Y3Sc2In2N7 [I4/mmm] | PBEsol (remark: doubtful: the gap is so narrow that the bands may be inverted) | hole mass (harmonic mean over directions): 0.373 m_e
C6H22Br4N2Sn [P-1, triclinic] | rVV10 | hole mass (harmonic mean over directions): 2.229 m_e | shear modulus (Hill average): 5.70 GPa | Young's modulus (Hill average): 15.05 GPa | Poisson's ratio (Hill average): 0.319
Pb5SnS3Te3 [P3m1], -1.2% uniaxial strain along [0001] | r²SCAN (remark: doubtful) | hole mass (harmonic mean over directions): 0.172 m_e
Cd5Zn2Se7 [R3m, rhombohedral] | PBEsol | hole mass (harmonic mean over directions): 0.169 m_e
GeIF3 [Cmc21, orthorhombic], at 3 GPa | TASK (remark: doubtful) | hole mass (harmonic mean over directions): 2.027 m_e
Ga2Al3AsSb4 [Cm, monoclinic] | HLE17 | hole mass (harmonic mean over directions): 0.135 m_e
HfGeSi2O8 [P3], -1.6% biaxial strain in the (0001) plane | r²SCAN | hole mass (harmonic mean over directions): 2.415 m_e | energy relative to the unstrained cell: 1.782 meV/atom | mean in-plane stress, positive in tension: -0.713 GPa
Cs2NaYbCl6 [Fm-3m, cubic] | TASK (remark: doubtful) | hole mass (harmonic mean over directions): 2.157 m_e
cubic Rb2KYF6 | r²SCAN (remark: doubtful) | hole mass (harmonic mean over directions): 5.976 m_e
LaSb2O4Cl [P4/mmm, tetragonal] | MGGAC | hole mass (harmonic mean over directions): 0.823 m_e
InGa2TeSe2, sheet, +1% uniaxial strain in its plane, at right angles to a shortest lattice vector | PBEsol | hole mass (harmonic mean over directions): 0.223 m_e | energy relative to the unstrained cell: 0.505 meV/atom | uniaxial stress, positive in tension: 0.558 N/m
C5FeSe5 [C2/c, monoclinic] | rVV10 | hole mass (harmonic mean over directions): 1.116 m_e
chalcopyrite silver thiogallate [I-42d, tetragonal] | LDA | hole mass (harmonic mean over directions): 0.305 m_e
LiAgSO4 [I-4, tetragonal] | vdW-DF (remark: doubtful) | hole mass (harmonic mean over directions): 8.059 m_e
wurtzite zinc(II) selenide, -2.25% uniaxial strain along [1-100], other dimensions held | optB88-vdW | hole mass (harmonic mean over directions): 0.252 m_e | energy relative to the unstrained cell: 3.617 meV/atom | uniaxial stress, positive in tension: -2.226 GPa [experiment: unstrained ZnSe (zincblende, F-43m): hole mass = 0.6 m_e (300 K)]
carbon dioxide-I, +3% uniaxial strain along [110] | LDA | hole mass (harmonic mean over directions): 5.069 m_e
Mo2O2ICl7 [P1, triclinic] | r2SCAN+rVV10 (remark: doubtful) | hole mass (harmonic mean over directions): 3.051 m_e
tetragonal AIS, -1% uniaxial strain along [110] | PBEsol (remark: doubtful: the gap is so narrow that the bands may be inverted) | hole mass (harmonic mean over directions): 0.148 m_e
C2Cl4N3P [Cmcm, orthorhombic], +0.5% biaxial strain in the (001) plane | rev-vdW-DF2 | hole mass (harmonic mean over directions): 1.711 m_e | energy relative to the unstrained cell: 0.082 meV/atom | mean in-plane stress, positive in tension: 0.169 GPa
PbGe7SeTe7 [Cm, monoclinic], -3% uniaxial strain along [100] | PBEsol | hole mass (harmonic mean over directions): 0.139 m_e | energy relative to the unstrained cell: 0.663 meV/atom | uniaxial stress, positive in tension: -0.321 GPa
pyrite-type MgSe2 [Pa-3] | PBEsol | hole mass (harmonic mean over directions): 0.705 m_e
InS (indium monosulfide) [Pnnm, orthorhombic], +0.5% uniaxial strain along [001] | PBEsol+D3(BJ) | hole mass (harmonic mean over directions): 0.648 m_e
C8H2Cl4O4 [C2/m, monoclinic] | rVV10 (remark: doubtful) | hole mass (harmonic mean over directions): 4.465 m_e
C6H12O6Re2S2 [P-1], at 8 GPa | r2SCAN+rVV10 (remark: doubtful) | hole mass (harmonic mean over directions): 3.363 m_e